First-principles data

We ran r2SCAN+rVV10 on H2O adsorption on diamond(100)-(2 × 1) with both dimer atoms each bearing one H (0.99 intact molecules per nm²) and found that its adsorption-induced deformation energy of the surface is 0.00 eV, its deformation energy of the adsorbate is 0.00 eV, its adsorbate-surface interaction energy E_int at the adsorbed geometry is -0.15 eV, its nonlocal vdW term of the adsorption energy is -0.07 eV, its change in zero-point energy upon adsorption is 0.03 eV and its largest harmonic wavenumber of the adsorbed species is 3887 cm⁻¹.
We ran r2SCAN+rVV10 on Si2H6(ads) on bare α-phase Al2O3(0001) (0.73 intact molecules per nm²) (remark: at best metastable, as a reacted form is lower in r2SCAN+rVV10) and found that its adsorption-induced vacuum level shift is -0.45 eV.
When F on O's site in amorphous InGaZnO4 of low density (5.24 g/cm³) (at an O site originally bonded to Ga at 1.86 Å, Ga at 1.88 Å, Zn at 2.04 Å, Fermi level at the conduction band minimum, against ½F2 and ½O2) is calculated with HISS (remark: a learned potential made the glass; not checked against measurements; one site in one model), the formation energy at charge +1 is -0.40 eV and the formation energy at charge -1 is 0.34 eV.
We ran r2SCAN+rVV10 on atomic O adsorbed on fluorinated β-Ga2O3(010), with 2.9 terminal F and 8.7 bridging F per nm² (coverage 0.73 per nm²) (remark: the surface is metastable, as it has a lower form; a bond of the surface opens) and found that its q_ads (Bader, net) is -0.56 e, its adsorption-induced vacuum level shift is 0.53 eV and its adsorbate spin magnetic moment from Hirshfeld partitioning (absolute value) is 0.00 Bohr magnetons.
When an Al atom (bonded to 6 O at 1.77 to 2.09 Å; 5.2 Å into the amorphous Al2O3 from the interface) in a stack of amorphous Al2O3 on an amorphous InGaZn4O7 substrate is calculated with r2SCAN ΔSCF on HSE06 geometries (remark: atoms' shifts narrowly missed their lab check; one small model of the interface; the frozen core made Al's shifts 12% off in test molecules), the Al 2p BE shift (reference: mean peak position inside the amorphous Al2O3 film) is -0.17 eV.
When the reaction Rh(Me-amd)(CO)2(g) + NH3(g) → Rh(s) + 3 HCN(g) + 2 CO(g) + 5/2 H2(g) + CH4(g) (Me-amd: N,N'-dimethylacetamidinate) is calculated with RPBE//rev-vdW-DF2 (remark: this method missed its lab check, putting depositions too far uphill), the electronic energy change of the reaction, ΔE is 5.22 eV, the thermodynamic driving force as ΔG of reaction at 200 °C, each gas at 1 bar is 0.04 eV, the thermodynamic driving force as ΔG of reaction at 300 °C, each gas at 1 bar is -0.85 eV and the thermodynamic driving force as ΔG of reaction at 400 °C, each gas at 1 bar is -1.74 eV.
We ran r2SCAN + defect scattering theory on interstitial B in VSi2 [P6222] (remark: not checked against measurements; only the initial slope, as a whole at.% may add far less) and found that its direction-averaged residual resistivity per atomic percent in the dilute limit is 43.2 μΩ cm per at.%, its residual resistivity increase per at.% of defects along [100], dilute limit is 54.2 μΩ cm per at.% and its c-axis residual resistivity per atomic percent in the dilute limit is 21.0 μΩ cm per at.%.
We ran ωB97M-V//r2SCAN+rVV10 on the reaction Hf* + 4 F* + Si(CH3)3(OCH3)(g) → Hf vacancy + HfF3(OCH3)(g) + SiF(CH3)3(g) at a top Hf atom (originally bonded to 6 F) on amorphous HfF4 (1.39 nm² supercell) (remark: r2SCAN+rVV10 missed its lab check on which materials etch; one site of one small amorphous model) and found that its ΔE_rxn per atom removed (overall reaction) is 2.87 eV.
When a perovskite cell of 8 SrTiO3 units with 4 of its strontium atoms replaced by barium (one quasi-random cell, (001) film at -3% biaxial strain, space group P42mc) is calculated with r2SCAN+rVV10 (remark: not checked against measurements; for one orientation of the dopants), the strain energy with respect to the stress-free structure is 81.7 meV per formula unit and the mean in-plane stress σ_∥ (tension positive) is -7.8 GPa.
We ran harmonic transition-state theory on r2SCAN+rVV10//rev-vdW-DF2 on the reaction Ti(N(CH3)2)2* + H* → Ti(N(CH3)2)* + HN(CH3)2* on Si-terminated TiSi(210) (axes b < c < a) (remark: the same calculation in rev-vdW-DF2 missed its lab check on barriers; only an estimate, as no saddle converged) and found that its log10 k_b (s⁻¹ per site, unit coverages) at 300 °C is 7.0.
When O interstitial at the asymmetric Σ75 (3 -4 0)/(2 -11 10) grain boundary in fcc Cu (misorientation 52.2°) (number 3 of 96 candidate sites, most stable first, ranked by a machine-learned force field, solute areal density 1.04 nm⁻²) is calculated with r2SCAN (remark: may depend on the cell's size), the minimum O-Cu distance is 1.97 Å, the Bader charge on the oxygen solute is -1.11 e and the Voronoi volume of the O solute is 9.6 Å3.
When the reaction TiCl4 → TiCl3* + Cl* on a-HfO2 (6.7 OH/nm²) (surface cell area 1.19 nm²) is calculated with r2SCAN+rVV10 (remark: not checked against measurements; one patch of a glass that a learned potential made; other bonds change too), the ΔE_r for forming the adsorbed products from the non-interacting reactants is -1.83 eV.
When the gas-phase dissociative electron attachment e⁻ + Ru(tBu-dad) → Ru⁻ + tBu-dad (tBu-dad: 1,4-di-tert-butyl-1,4-diazabutadiene) is calculated with r2SCAN-D4//ωB97X-D3(BJ) (remark: not checked against measurements; a ground state's spin is unsure; an atom's spin-orbit lowering may be too small), the thermochemical threshold at 0 K is 1.92 eV.
When a free-standing ZrO2 slab (parent phase: non-polar orthorhombic Pbcn, orientation: (010), cation layers: 5) (bare slab, Miller indices for a 5.0 × 5.6 × 5.2 Å cell) is calculated with r2SCAN+rVV10 (remark: not checked against measurements; the Pbcn crystal isn't quite a minimum; it may have no barrier to the lower form; only metastable), the mean cation–anion bond length in cation layer 1 (numbered from the higher-vacuum-level side) is 2.049 Å, the mean cation–anion bond length in cation layer 2 (numbered from the higher-vacuum-level side) is 2.094 Å, the mean cation–anion bond length in cation layer 3 (numbered from the higher-vacuum-level side) is 2.095 Å, the mean cation–anion bond length in cation layer 4 (numbered from the higher-vacuum-level side) is 2.094 Å and the mean cation–anion bond length in cation layer 5 (numbered from the higher-vacuum-level side) is 2.049 Å.
We ran r2SCAN on the 12 O atoms (those within 4 Å of the defect) at interstitial H (charge -1; as H on metal; nearest metals Zn at 1.7 Å, Ga at 1.7 Å, Ga at 3.1 Å, Ga at 3.4 Å and Zn at 3.5 Å) in amorphous InGaZnO_x (In/Ga/Zn molar ratio 2/2/1) (remark: not checked against measurements; a learned potential made the glass; usually not the lowest form at this charge; without the cell's charged background, about 0.2 eV higher per unit of positive charge) and found that its mean initial-state ΔE_B(O 1s) relative to the same atoms with no defect is 0.03 eV.
When a substrate-free brookite-type TiO2 film ((100) orientation, 6 cation layers) ((a, b, c) = (9.2, 5.4, 5.1) Å for indexing, 2:1 F-for-O exchange on both faces, 1 O replaced per face per 28 Å² cell) is calculated with HSE06 on r2SCAN+rVV10 geometries (remark: not checked against measurements), the γ_surf (mean of both faces, relative to the crystal and free HF and H2O at 0 K) is 0.08 J m-2, the energy of the exchange reaction between the bare film and HF, evolving H2O, per O replaced by 2 F (negative if exothermic) is -1.578 eV, the magnitude of the vacuum potential step across the slab is 0.00 eV and the ionization energy shift with respect to the bare film (referenced to the bulk band edge, average of both faces) is 0.75 eV.